Simulation summary

| Formula | Symmetry | System | Method | Workfunction [eV] |
|---|---|---|---|---|
| Ca6NbO8 (100) surface | Fm-3m | O-terminated, with Ca4O2 beneath | DFT (r2SCAN) | 2.1 |
| PrPdZn (11-21) surface | P-62m | PdZn-terminated, with Pr beneath | DFT (r2SCAN) | 3.5 |